When Ba3SrI4Br4 (Pm) is calculated with r2SCAN+D3(BJ), the relative permittivity εr (electronic contribution, averaged over directions) is 3.807 and the directionally averaged long-wavelength refractive index is 1.951.